[RPBE] rock-salt ZrC(100) surface, slab: large: adsorption energy of H by RPBE = -0.47 eV
[RPBE] Ni2HfSi (P63/mmc), (0001) surface: adsorption energy of H by RPBE = -0.98 eV
[RPBE] Tb₂Co₂In intermetallic (Cmmm), (010) surface plane: adsorption energy of H by RPBE = -0.58 eV
[RPBE] Ag₂CdSiTeS₃(010) surface (Cm) (remark: relaxed again to a volume 8% larger than its try's): adsorption energy of H by RPBE = 1.08 eV
[RPBE] bismuth indium telluride (BiIn₃Te₄) (I4/mmm), (001) surface plane (remark: relaxed again to a volume 9% larger than its try's): adsorption energy of H by RPBE = 0.59 eV, adsorption energy of OH by RPBE = 0.56 eV, adsorption energy of H less that of OH by RPBE = 0.03 eV
[RPBE] Co2Si3 (P-3m1), (01-11) surface: adsorption energy of H by RPBE = -0.266 eV, adsorption energy of CO by RPBE = -1.13 eV, adsorption energy of H less that of CO by RPBE = 0.87 eV
[RPBE] thallium cadmium telluride (Tl₂CdTe₂) (P2₁/c), (100) surface plane (remark: relaxed again to a b axis 16% longer than its try's): adsorption energy of H by RPBE = 1.57 eV
[RPBE] strontium magnesium silicide (SrMg₆Si₂) (P4/mmm), (112) surface plane: adsorption energy of H by RPBE = -0.29 eV
[RPBE] hafnium selenide (Hf₃Se₂) (P6₃/mmc), (0001) surface plane, slab: large: adsorption energy of H by RPBE = -1.00 eV, adsorption energy of S by RPBE = -2.67 eV, adsorption energy of H less that of S by RPBE = 1.67 eV
[RPBE] NaAu2Sb2 (C2/m), (20-1) surface (remark: relaxed again to a volume 9% larger than its try's): adsorption energy of H by RPBE = 0.62 eV, adsorption energy of S by RPBE = -0.17 eV, adsorption energy of H less that of S by RPBE = 0.80 eV
[RPBE] barium iridium oxide (BaIrO₂) (Cmcm), (110) surface plane: adsorption energy of H by RPBE = 0.21 eV, adsorption energy of O by RPBE = 1.48 eV, adsorption energy of H less that of O by RPBE = -1.27 eV
[RPBE] Y₂Au₂In intermetallic (P4/mbm), (001) surface plane, slab: large: adsorption energy of H by RPBE = -0.701 eV
[RPBE] β-Rh₂As(210) surface: adsorption energy of H by RPBE = -0.55 eV, adsorption energy of CO by RPBE = -1.788 eV, adsorption energy of H less that of CO by RPBE = 1.24 eV
[RPBE] PrMg3Ni (Cmmm), (010) surface: adsorption energy of H by RPBE = -0.61 eV
[RPBE] ZrNbCu intermetallic (P4/nmm), (001) surface plane, slab: large: adsorption energy of H by RPBE = -0.43 eV, adsorption energy of OH by RPBE = -0.668 eV, adsorption energy of H less that of OH by RPBE = 0.23 eV
[RPBE] titanium tantalum carbide (Ti₅TaC₅) (C2/m), (010) surface plane: adsorption energy of H by RPBE = -0.87 eV, adsorption energy of N by RPBE = -2.82 eV, adsorption energy of H less that of N by RPBE = 1.954 eV
[RPBE] lanthanum bismuth oxide (La₉Bi₅O₅) (P4/n), (001) surface plane: adsorption energy of H by RPBE = -0.08 eV
[RPBE] lanthanum gallium bismuth antimonide (LaGaBiSb) (C222₁), (131) surface plane: adsorption energy of H by RPBE = -0.32 eV
[RPBE] chromium arsenide (CrAs) (P6₃/mmc), (101̄0) surface plane: adsorption energy of H by RPBE = -0.50 eV, adsorption energy of OH by RPBE = -1.03 eV, adsorption energy of H less that of OH by RPBE = 0.53 eV
[RPBE] Mg₃Ag₄In intermetallic (R3̄m): adsorption energy of H by RPBE = 0.15 eV
[RPBE] NaPd6Zn2 (P42/mnm), (301) surface: adsorption energy of H by RPBE = -0.47 eV, adsorption energy of OOH by RPBE = 3.414 eV, adsorption energy of H less that of OOH by RPBE = -3.88 eV
[RPBE] niobium gallium carbide (Nb₄GaC₂) (Cmcm), (130) surface plane: adsorption energy of H by RPBE = -1.19 eV, adsorption energy of Cl by RPBE = -2.34 eV, adsorption energy of H less that of Cl by RPBE = 1.15 eV
[RPBE] Ti₄Zn₃Ga intermetallic (Pmmm), (001) surface plane: adsorption energy of H by RPBE = -0.52 eV, adsorption energy of OH by RPBE = -1.342 eV, adsorption energy of H less that of OH by RPBE = 0.82 eV
[RPBE] VFe₄Co intermetallic (P4/mmm), (110) surface plane: adsorption energy of H by RPBE = -0.59 eV, adsorption energy of S by RPBE = -2.67 eV, adsorption energy of H less that of S by RPBE = 2.08 eV